Li₂AgF₆ (Cmmm, orthorhombic) by PBEsol → calculated density 3.897 g/cm^3, mean distance to the closest neighbouring atom 1.948 Å, lattice parameter a 6.373 Å, unit cell dimension b 6.606 Å, lattice constant c 9.544 Å
Ba₂TiSnO₆ (Fm-3m, cubic) by PBE → calculated density 6.427 g/cm^3, mean distance to the closest neighbouring atom 2.193 Å, lattice parameter a 8.219 Å, Ti-site bond length averaged over the 6 nearest neighbours 2.001 Å